Simulation summary

| Crystal | Case | Functional | Remark | Result |
|---|---|---|---|---|
| amorphous InGaZnO4 of low density (5.53 g/cm³) | O atom (bonded to 2 In and 1 Ga; 3.27 Å from the defect) at an O vacancy holding one H (charge -1; as H on metal; the missing O was bonded to 1 In, 1 Ga and 2 Zn; nearest metals Ga at 1.9 Å, Zn at 2.0 Å, In at 2.2 Å, Zn at 2.7 Å and Ga at 3.5 Å) | HSE06 on r2SCAN geometries | such values missed their lab check; a learned potential made the glass; it may ionize in a larger cell; metals trap two of the electrons, and in HSE06 such forms are almost never as stable as charge +1 | NQCC C_Q for ¹⁷O 4.97 MHz |
| non-crystalline In–Ga–Zn oxide with [In]:[Ga]:[Zn] = 2:1:1 | O atom (bonded to 2 In and 1 Ga; 2.55 Å from the defect) at interstitial H (charge -1; as H on metal; nearest metals Zn at 1.7 Å, In at 2.0 Å, Ga at 2.7 Å, In at 3.2 Å and In at 3.3 Å) | r2SCAN meta-GGA | such values missed their lab check; a learned potential made the glass; usually not the lowest form at this charge | NQCC C_Q for ¹⁷O 5.51 MHz; η (EFG) 0.70 |